Simulation summary

MnFeNi (P3m1) was studied in MEAM (force field), where its lowest zone-center optical phonon frequency (negative if imaginary) equals 94.45 cm⁻¹.
TaMoC2 (P-6m2) was studied in PBEsol, where its lowest zone-center optical phonon frequency (negative if imaginary) equals 159.5 cm⁻¹.
Within PBEsol, Sn2GeSeTe2 (P3m1) is found to have a lowest zone-center optical phonon frequency (negative if imaginary) of 47.96 cm⁻¹.
Within PET-MAD-S 1.6 (machine-learned potential), W2MoN3 (Cm) is found to have a lowest zone-center optical phonon frequency (negative if imaginary) of 117.6 cm⁻¹.
IrPd2 (Cmmm) was studied in PET-OMat-S (machine-learned potential), where its lowest zone-center optical phonon frequency (negative if imaginary) equals 104.9 cm⁻¹.
AuPb2Sn2 (Aea2) was studied in PET-MAD-S 1.6 (machine-learned potential), where its lowest zone-center optical phonon frequency (negative if imaginary) equals 28.40 cm⁻¹.
ordered Ge2.5Si1.5C (R3m) was studied in MACE-MPA-0 (machine-learned potential), where its lowest zone-center optical phonon frequency (negative if imaginary) equals 40.68 cm⁻¹.
Within SevenNet-l3i5 (machine-learned potential), Ti3CN2 (C2/m) is found to have a lowest zone-center optical phonon frequency (negative if imaginary) of 170.7 cm⁻¹.
NbMn (Cmmm) was studied in PET-OMat-S (machine-learned potential), where its lowest zone-center optical phonon frequency (negative if imaginary) equals 195.3 cm⁻¹.
Within MACE-MPA-0 (machine-learned potential), CoPtSi2 (P21) is found to have a lowest zone-center optical phonon frequency (negative if imaginary) of 80.21 cm⁻¹.
Within PBE, ordered CuCl0.5I0.5 (Pmc2_1) is found to have a lowest zone-center optical phonon frequency (negative if imaginary) of 29.33 cm⁻¹.
Within PET-MAD-S 1.6 (machine-learned potential), Ta2WCN2 (Amm2) is found to have a lowest zone-center optical phonon frequency (negative if imaginary) of 129.7 cm⁻¹.
Within PBE, Co2AgCu (P4mm) is found to have a lowest zone-center optical phonon frequency (negative if imaginary) of 96.14 cm⁻¹.
Pb3S2Se (P-3m1) was studied in PBE, where its lowest zone-center optical phonon frequency (negative if imaginary) equals 46.41 cm⁻¹.
PdPtS2 (Pmm2) was studied in PET-OMAD-S (machine-learned potential), where its lowest zone-center optical phonon frequency (negative if imaginary) equals 35.63 cm⁻¹.
RbPb2AsBr2 (P-6m2) was studied in r2SCAN+rVV10, where its lowest zone-center optical phonon frequency (negative if imaginary) equals 40.35 cm⁻¹.
Within PET-OMAD-S (machine-learned potential), ordered PdGe0.5Si0.5 (Pmn2_1) is found to have a lowest zone-center optical phonon frequency (negative if imaginary) of 94.60 cm⁻¹.
MoGeSi (Cmcm) was studied in MACE-MPA-0 (machine-learned potential), where its lowest zone-center optical phonon frequency (negative if imaginary) equals 153.8 cm⁻¹.
CdZn3S2Se2 (P3m1) was studied in Stillinger-Weber (force field), where its lowest zone-center optical phonon frequency (negative if imaginary) equals 52.95 cm⁻¹.
Within SevenNet-l3i5 (machine-learned potential), BaCa2As2 (Cmc2_1) is found to have a lowest zone-center optical phonon frequency (negative if imaginary) of 42.79 cm⁻¹.
Within MACE-MPA-0 (machine-learned potential), Mg2Ag5 (C2/m) is found to have a lowest zone-center optical phonon frequency (negative if imaginary) of 66.91 cm⁻¹.
CaGeSi (R3m) was studied in PBE, where its lowest zone-center optical phonon frequency (negative if imaginary) equals 143.6 cm⁻¹.
Within PBEsol, Au4Ag (R-3m) is found to have a lowest zone-center optical phonon frequency (negative if imaginary) of 32.83 cm⁻¹.
Within SevenNet-l3i5+D3(BJ) (machine-learned potential), ScTaO4 (I-4m2) is found to have a lowest zone-center optical phonon frequency (negative if imaginary) of 113.3 cm⁻¹.
ordered ZnSe0.5Te0.5 (P3m1) was studied in PW91, where its lowest zone-center optical phonon frequency (negative if imaginary) equals 33.49 cm⁻¹.
Within SevenNet-l3i5 (machine-learned potential), RuNiSi2 (P21) is found to have a lowest zone-center optical phonon frequency (negative if imaginary) of 106.2 cm⁻¹.
CoMnCTe (Pmn2_1) was studied in SevenNet-l3i5 (machine-learned potential), where its lowest zone-center optical phonon frequency (negative if imaginary) equals 81.43 cm⁻¹.
Within PBEsol, ordered In0.8Al0.2P (R3m) is found to have a lowest zone-center optical phonon frequency (negative if imaginary) of 39.54 cm⁻¹.
Within PBEsol, Fe5PtNi4 (P4/mmm) is found to have a lowest zone-center optical phonon frequency (negative if imaginary) of 60.17 cm⁻¹.
MoAg (P2_1/m) was studied in EAM (force field) (remark: doubtful), where its lowest zone-center optical phonon frequency (negative if imaginary) equals 74.50 cm⁻¹.
Within PET-OMat-S (machine-learned potential), Ni2AuSn (Cmcm) is found to have a lowest zone-center optical phonon frequency (negative if imaginary) of 54.50 cm⁻¹.
Within MACE-MPA-0+D3(BJ) (machine-learned potential), Bi3Sb3Se4Te5 (Cm) is found to have a lowest zone-center optical phonon frequency (negative if imaginary) of 38.25 cm⁻¹.